compound & symmetry & functional & remark & result \\
\hline
trigonal BaSb$_2$O$_6$ & P-31m, no. 162 & r²SCAN & - & calculated bandgap energy 3.8 eV \\
rhombohedral CuGeAsTe & R3m, no. 160 & Boltzmann equation in r²SCAN & - & wave-like tunneling fraction of the lattice thermal conductivity at room temperature from the Boltzmann transport equation with r2SCAN 0.00 %; r2SCAN average phonon linewidth-to-frequency ratio at room temperature 0.8 % \\
tetragonal Hf$_2$Ba$_3$O$_7$ & I4/mmm, no. 139 & r²SCAN & without LO-TO splitting & maximum zone-center phonon frequency (no LO-TO splitting) 675 1/cm \\
monoclinic BiTeSe & C2/m, no. 12 & r²SCAN & - & B$_0$ 18 GPa \\